| formula | symmetry | system | theory | remark | result |
|---|---|---|---|---|---|
| the reaction CH3CH2OH* → CH3CH2O* + H* on Rh(111) precovered with 1.3 hfac per nm² | - | 1.57 nm² cell, hfac: hexafluoroacetylacetonate | harmonic transition-state theory on r²SCAN+rVV10//rev-vdW-DF2 | the same calculation in rev-vdW-DF2 missed its lab check on clean surfaces' barriers; the slab's lower magnetic state isn't used | log10(k_f/s⁻¹) at 200 °C 2.8; log10(k_f/s⁻¹) at 300 °C 4.6; log10(k_f/s⁻¹) at 400 °C 5.8; log10 of the reverse rate constant in s⁻¹ at 300 °C, per site at unit coverages 3.1 |
| Pd2Si | P-62m | Ru_Si, lowest-energy inequivalent site | optB86b-vdW on r²SCAN geometries | not checked against measurements | dissolution energy of Ru with elemental bulk Ru and Si as reference states 3.69 eV |
| TiO2(001) (anatase, hydroxylated, terminal OH at 4.7 nm⁻²) | - | C atom (bonded to 2 C and N) of intact adsorbed aniline, θ = 0.78 nm⁻² | r²SCAN+rVV10 | the real surface's full reconstruction is left out | bond distance R(C–C) 1.39 Å; length of the C–N bond 1.43 Å; perpendicular height above the outermost heavy atom of the adsorbate-free substrate 1.3 Å |
| freestanding (111)-oriented Hf0.5Zr0.5O2 thin film 10 cation layers thick, cut from the ferroelectric orthorhombic Pca2_1 phase | - | spontaneous polarization along c, Hf/Zr/Hf/Zr plane sequence, 4 H2O/45 Å² adsorbed on each face, 1 H⁺/45 Å² shifted from the + face to the − face | LDA on r²SCAN+rVV10 geometries | not checked against measurements; some molecules are loosely bound and turn easily; sensitive to the arrangement of H | vacuum-level shift on going from the negatively to the positively polarised face 0.74 eV |